First-principles data

## Mo3Se2S4, freestanding sheet
DFT-r2SCAN results
electron affinity χ: 4.25 eV

## SnMgS2, freestanding sheet, uniaxial ε = +2% along the shortest lattice translation
DFT-PBE results
remark: doubtful
electron affinity χ: 4.68 eV